First-principles data

B2 InPd, (110)-oriented surface, 13.8 Å film
functional: PBEsol
surface energy: 0.96 J m⁻²

BiSbSe2Te (R-3m), sheet, 2 layers
functional: LDA
electron affinity: 5.08 eV

Fe2LaGe2 (I4/mmm, No. 139)
functional: PBEsol
ΔHf: -0.52 eV atom⁻¹

rock-salt VC (Fm-3m)
functional: PBEsol
DOS within ~0.2 eV of EF: 0.551 states/eV per atom
average Fermi velocity: 4.747 10⁵ m/s

TiSi (Cmmm, No. 65), (010)-oriented surface, 10.3 Å film
functional: r2SCAN
surface energy: 1.21 J m⁻²

CdBaPF (P4/nmm, No. 129), (100)-oriented surface, 6.4 Å film
functional: BLYP
VBM depth below vacuum: 3.19 eV

Pt2Nb (Immm, No. 71), (010)-oriented surface, 9.9 Å film
functional: PBE
remark: doubtful: it includes the strain energy of another functional's geometry
surface energy: 2.79 J m⁻²

FeB-type HfSi, (100)-oriented surface, 3.4 Å film
functional: PET-OMat-S (machine-learned potential)
surface energy: 2.25 J m⁻²